First-principles data

Q: What does PET-OMat-S (machine-learned potential) give for trigonal SrNa$_2$SeS in P$\bar{3}$m1, trigonal (4/4 superlattice)?
A: The ΔE$_f$ is -1.47 eV/atom.

Task: estimate the DFT (r2SCAN) result for rhombohedral ordered Mo$_{1.5}$W$_{1.5}$Ge in R$\bar{3}$, rhombohedral (2/2 superlattice).
Answer: DOS within ~0.4 eV of E$_F$ 0.458 states/eV per atom

Q: What does SevenNet-0 (machine-learned potential) give for orthorhombic SnAlTa$_3$Zr in Aem2, orthorhombic (1/1 superlattice)?
A: The ΔE$_f$ is -0.03 eV/atom.

Q: What does r2SCAN+rVV10 give for a sheet of Ni3GaTe2 (two layers, turned 180°, Te over Te)?
A: The DOS within ~0.2 eV of E$_F$ is 0.590 states/eV per atom and the bilayer binding energy is 0.287 J/m2.

Task: estimate the hybrid DFT (HSE06) result for Ag2AlFeS4 in I-4.
Answer: magnetic moment 0.62 μ_B/atom

Q: What does AM05 give for Cs2PdBi2 in Cmcm (remark: doubtful: it includes the strain energy of another functional's geometry)?
A: The ΔE$_f$ is -0.46 eV/atom.

Task: estimate the MS-PBEl result for hexagonal Al$_2$Pd$_4$NbTi in P$\bar{6}$m2, hexagonal (1/1 superlattice).
Answer: calculated band gap 0.00 eV

Task: estimate the DFT (r2SCAN) result for orthorhombic AgCuTh$_2$AsPO$_2$ in Pmm2, orthorhombic (1/1 superlattice).
Answer: average nearest-neighbor distance around P (CN = 4) 2.509 Å

Q: What does hybrid DFT (HSE06) give for rhombohedral WLi$_2$S$_3$ in R$\bar{3}$c, rhombohedral?
A: The calculated band gap is 0.00 eV.

Task: estimate the DFT (r2SCAN) result for monoclinic NbTaLa$_2$O$_8$ in Cm, monoclinic (1/1 superlattice).
Answer: atomic volume 13.7 A^3/atom

Q: What does PET-OMAD-S (machine-learned potential) give for tetragonal ZrHfSiGeSe$_8$ in I$\bar{4}$, tetragonal (1/1 superlattice)?
A: The atomic volume is 21.9 A^3/atom.

Task: estimate the DFT (PBEsol) result for monoclinic Mo$_5$Nb in C2/m, monoclinic.
Answer: ΔE$_f$ -0.06 eV/atom

Q: What does DFT (PBEsol) give for tetragonal Ga$_2$In$_2$P$_2$AsSb in P$\bar{4}$, tetragonal (2/2 superlattice)?
A: The calculated band gap is 0.25 eV.

Q: What does SevenNet-l3i5 (machine-learned potential) give for tetragonal GaPtSi in P4/nmm, tetragonal?
A: The ΔE$_f$ is -0.55 eV/atom.

Task: estimate the hybrid DFT (HSE06) result for tetragonal ordered Hf$_{0.5}$Ti$_{0.5}$Ir in P4/mmm, tetragonal (1/1 superlattice) (remark: doubtful: it includes the strain energy of another functional's geometry).
Answer: ΔE$_f$ -1.03 eV/atom

Q: What does DFT (PBEsol) give for Cu4SnGeS6 in P1 (2 + 2 superlattice)?
A: The atomic volume is 18.8 A^3/atom.